Calculated properties

formula	case	theory	remark	largest Ru-P bond length inside the adsorbate [Å]	largest F-P bond length inside the adsorbate [Å]	largest Ru-H bond length inside the adsorbate [Å]
RuH₂(PF₃)₄ on NH-precovered Ru(0001) (5.7 NH/nm²)	supercell area of 1.59 nm²	rev-vdW-DF2	an adsorbed state may be short-lived; only a state on top of the layer, and a chemisorbed one may have been missed; it may split as it lands	2.27	1.58	1.66